First-principles data

Within r²SCAN, P substituting for Si at the Σ5 (210)[001] symmetric tilt grain boundary in fluorite NiSi2 (one solute atom per 1.30 nm²) (remark: not checked against measurements) is found to have an E_seg,min (from a substitutional site in bulk NiSi2, negative if bound) of -0.85 eV.